{"formula": "Al4Se3S", "case": "two-dimensional crystal", "xc": "r2SCAN", "ionization energy [eV]": 6.10}
{"formula": "TiSnS4", "case": "sheet", "xc": "r2SCAN", "ionization energy [eV]": 6.74}
{"formula": "SnS", "case": "sheet", "xc": "LDA", "ionization energy [eV]": 4.80}
{"formula": "InGaS2", "case": "two-dimensional crystal", "xc": "PW91", "ionization energy [eV]": 6.36}
{"formula": "W2MoTe2SSe3", "case": "two-dimensional crystal", "xc": "SCAN", "remark": "doubtful", "ionization energy [eV]": 5.11}
{"formula": "SbAsN2", "case": "two-dimensional crystal", "xc": "PBE", "ionization energy [eV]": 4.88}
{"formula": "lead selenite (PbSeO3)", "case": "two-dimensional crystal", "xc": "PBEsol", "ionization energy [eV]": 6.33}
{"formula": "HfSeTe", "case": "two-dimensional crystal, +1.2% biaxial strain in its plane", "xc": "r2SCAN", "ionization energy [eV]": 5.19}
{"formula": "SnS2", "case": "sheet", "xc": "PBEsol", "ionization energy [eV]": 6.73}
{"formula": "GeBi2Te4", "case": "sheet, +3% biaxial strain in its plane", "xc": "r2SCAN", "ionization energy [eV]": 5.55}
{"formula": "Bi2ScSbSe2Te4", "case": "sheet, +1.5% biaxial strain in its plane", "xc": "HSE06", "remark": "doubtful", "ionization energy [eV]": 5.89}
{"formula": "HfSSe", "case": "two-dimensional crystal", "xc": "rSCAN", "remark": "doubtful", "ionization energy [eV]": 6.23}
{"formula": "W2Mo2S7Se", "case": "two-dimensional crystal, +2% biaxial strain in its plane", "xc": "PBEsol", "remark": "doubtful", "ionization energy [eV]": 5.57}
{"formula": "manganese(II) bromide (MnBr2)", "case": "two-dimensional crystal", "xc": "r2SCAN", "ionization energy [eV]": 6.56}
{"formula": "B2PN", "case": "two-dimensional crystal, +3% biaxial strain in its plane", "xc": "AM05", "ionization energy [eV]": 5.26}
{"formula": "Ga2SeS", "case": "two-dimensional crystal, +0.5% biaxial strain in its plane", "xc": "RPBE", "remark": "doubtful", "ionization energy [eV]": 5.94}
{"formula": "As4S3Se3", "case": "two-dimensional crystal", "xc": "PBE+D3", "remark": "doubtful", "ionization energy [eV]": 5.46}
{"formula": "molybdenum dibromide dioxide (MoO2Br2)", "case": "two-dimensional crystal, +1% biaxial strain in its plane", "xc": "rSCAN", "ionization energy [eV]": 7.40}
{"formula": "WMoS4", "case": "two-dimensional crystal, -1.5% uniaxial strain along a shortest lattice vector", "xc": "PBEsol", "ionization energy [eV]": 5.83}
{"formula": "Mo2S3Se", "case": "two-dimensional crystal", "xc": "PBE", "remark": "doubtful", "ionization energy [eV]": 5.55}
{"formula": "molybdenum disulfide (MoS2)", "case": "two-dimensional crystal, +0.8% uniaxial strain in its plane, at right angles to a shortest lattice vector", "xc": "PBE", "ionization energy [eV]": 5.93}
{"formula": "InCl", "case": "sheet", "xc": "HSE06@PBE", "ionization energy [eV]": 5.79}
{"formula": "tin dioxide (SnO2)", "case": "two-dimensional crystal, -1% uniaxial strain in its plane, at right angles to a shortest lattice vector", "xc": "PBE", "ionization energy [eV]": 8.38}
{"formula": "Ti2SSe3", "case": "two-dimensional crystal, on the lattice of Sn2SSe3", "xc": "PBEsol", "ionization energy [eV]": 5.99}